Within r2SCAN+D3(BJ), Ca2CdO3 (space group Immm, no. 71) is found to have an ε(0) of 14.4.
Within GAM, ScAlO3 (space group P21/m, no. 11) is found to have an ε(0) of 11.5.
ordered Mg0.5Zn0.5O (space group I-42d, no. 122) (+1.5% equibiaxial strain in (001)) was studied in DFT-PBEsol, where its ε(0) equals 7.5.
RbKTe5 (space group Cm, no. 8) was studied in DFT (r2SCAN) (remark: doubtful), where its ε(0) equals 22.2.
C4H10Cl2N6O4Zn (space group P21/c, no. 14) (pressurized to 4 GPa) was studied in DFT-PBEsol, where its ε(0) equals 5.8.
Na4UO5 (space group I4/m, no. 87) was studied in DFT-PBEsol, where its ε(0) equals 11.4.
MgAt2 (space group I-42d) was studied in DFT-PBEsol, where its ε(0) equals 6.3.
Within DFT-PBEsol, Li3AcAs2 (space group P-3m1, no. 164) (remark: doubtful) is found to have an ε(0) of 30.6.
SrZnGe2O6 (space group R-3, no. 148) was studied in DFT-PBEsol, where its ε(0) equals 10.4.
Experiment gives MgS (rock salt, Fm-3m) a static permittivity of 11. MgS (space group P63mc) (started as P63mc) was studied in DFT-PBEsol, where its ε(0) equals 6.7.
LiCa2AgP2 (space group P-6m2, no. 187) was studied in SOGGA11 (remark: doubtful), where its ε(0) equals 32.7.
Within DFT-PBEsol, HgZn3S2Se2 (space group Pmm2, no. 25) (remark: doubtful) is found to have an ε(0) of 13.4.